Crystal & Space group & Method & Result \\
\hline
Hf2Mo3Al4 & Fmmm & r2SCAN & states at the Fermi level 0.55 per eV per atom \\
orthorhombic RbKHgO & Imm2 & r²SCAN+rVV10 & mean electron effective mass 0.95 m_e \\
cubic Tm$_2$CdS$_4$ & Fd$\bar{3}$m & r2SCAN & elastic constant (C11) 94.7 GPa; elastic constant (C12) 60.1 GPa; elastic constant (C44) 33.5 GPa \\
orthorhombic CaPtGe & Imm2 & r2SCAN & calculated band gap with spin-orbit coupling 0.00 eV \\
orthorhombic ZrCuSn & Pnma & r2SCAN & nearest neighbours (Cu–Sn) 2.55 Å; nearest neighbours (Zr–Cu) 2.96 Å \\
Ca3GaSb3 & Cmce & r²SCAN+rVV10 & hole mass (along c) 0.35 m_e; hole mass (along b) 0.38 m_e; hole mass (along a) 0.59 m_e \\
hexagonal La$_6$AuIn$_2$ & P$\bar{6}$2m & r2SCAN & electrons per atom (filled shells, In 5s) 1.2; band centre from the Fermi level (filled shells, In 5s) -5.16 eV; electrons per atom (filled shells, In 5p) 2.1; band centre from the Fermi level (filled shells, In 5p) -1.21 eV \\
SbAsP2 & R3m & r²SCAN+rVV10 & electrons per atom (filled shells, As 4p) 3.2; band centre from the Fermi level (filled shells, As 4p) -4.24 eV; electrons per atom (filled shells, P 3p) 3.3; band centre from the Fermi level (filled shells, P 3p) -4.84 eV \\
hexagonal ordered ZrSb$_{0.25}$As$_{0.5}$P$_{0.25}$ & P$\bar{6}$m2 & r2SCAN & nearest neighbours (Zr–As) 2.67 Å; nearest neighbours (Zr–P) 2.76 Å; nearest neighbours (Zr–Sb) 2.95 Å \\
monoclinic MoP$_3$O$_9$ & Cc & r²SCAN+U & elastic constant (C46) 10.4 GPa \\
orthorhombic Mg$_2$PdO$_4$ & Cmmm & r2SCAN & electron mass (along c) 0.82 m_e; electron mass (along b) 1.1 m_e; electron mass (along a) 1.1 m_e \\
tetragonal SrAcMo$_2$O$_8$ & I$\bar{4}$m2 & r²SCAN+U & net magnetic moment 0.0 μB/atom \\